First-principles data

Crystal; System; Theory; Remark; Longest C-F bond length within the adsorbate [Å]; Cu-O bond length within the adsorbate [Å]
Cu(hfac)2 adsorbed on Al/Cu-terminated θ-CuAl2(101); hfac: hexafluoroacetylacetonate; rev-vdW-DF2; "a bond is so stretched that an adsorbate may be little more than its pieces; some starts fell apart, so it may be short-lived"; 1.37; 1.98